Computed values

[r2SCAN] RbNa2NbO4 (P21/m): density ρ = 3.51 g/cm³, energy above the convex hull of competing phases = 77 meV atom⁻¹, cohesive energy of the solid = 4.92 eV per atom
[r2SCAN] Li6BaPt6 (Immm): shear modulus = 38 GPa, Young's modulus = 99 GPa
[Boltzmann equation in r2SCAN] Ca2CuCoN2 (Pmmm) (remark: without scattering by spins): anisotropy factor κ_lat(max)/κ_lat(min) at T = 300 K from the BTE with the r2SCAN meta-GGA = 4.70, smallest eigenvalue of the κL tensor at 300 K (r2SCAN-BTE) = 6.22 W/(m K), orientationally averaged κ_lat at 300 K from r2SCAN = 18.43 W/(m K)
[r2SCAN] Pr4IrAl (F-43m): density ρ = 7.49 g/cm³, energy above the convex hull of competing phases = -2 meV atom⁻¹, DOS at EF = 0.81 per eV per atom
[r2SCAN+U] Ca2Ni(OH)6 (P21/c): average volume per atom = 8.5 Å³ per atom
[r2SCAN] Li2SrSiO4 (P3121): magnetic moment = 0.00 μB per atom
[Boltzmann equation in r2SCAN, with La's mass set to 164.9] orthorhombic LaScO3 (Pnma), temperature: 300, mass of: La, mass: 164.9: directionally averaged κL at 300 K from the r2SCAN phonon BTE with one element's mass altered = 5.25 W/(m K), r2SCAN Boltzmann-transport lattice thermal conductivity κl along the best-conducting direction at 300 K after mass substitution on one element = 5.66 W/(m K), lowest directional κL at 300 K (r2SCAN, phonon BTE, mass of one element altered) = 4.75 W/(m K), lattice thermal conductivity anisotropy κ_max/κ_min at 300 K with one element's mass changed (BTE, r2SCAN) = 1.19, mean phonon thermal conductivity of the isotopically pure crystal at 300 K from the Boltzmann transport equation in r2SCAN, with the mass of one element altered = 5.26 W/(m K), mean phonon Γ/ω at 300 K (r2SCAN BTE, atomic mass of one species altered) = 2.68 %
[Boltzmann equation in r2SCAN] Ca2PtO4 (Pbam), temperature: 300, grain: 20: directionally averaged lattice thermal conductivity κL at 300 K from the r2SCAN phonon BTE = 16.60 W/(m K), smallest eigenvalue of the κL tensor at 300 K (r2SCAN-BTE) = 8.44 W/(m K), anisotropy factor κ_lat(max)/κ_lat(min) at T = 300 K from the BTE with the r2SCAN meta-GGA = 3.55, average phonon broadening relative to mode frequency at 300 K from the BTE with the r2SCAN functional = 1.15 %, r2SCAN BTE coherent share of κ_lat at 300 K = 1.78 %, average lattice thermal conductivity at 300 K for a grain size of 20 nm (r2SCAN) = 6.12 W/(m K)